DFT results

Crystal; Symmetry; System; Theory; Result
β-Ga2O3; No. 12; Hf_Ga–Mg_Ga; HSE06; "binding energy (positive if they attract) (Hf_Ga(+1) + Mg_Ga(0) → Hf_Ga–Mg_Ga(+1)) 0.25 eV; binding energy (positive if they attract) (Hf_Ga(+1) + Mg_Ga(-1) → Hf_Ga–Mg_Ga(0)) 0.56 eV"
CrSiSe3; No. 148; -; r²SCAN+rVV10; "layer thickness between outermost nuclei 3.29 Å; layer strain when freed -0.2 %; layer spacing in the crystal 6.58 Å; shortest contact between layers 3.87 Å"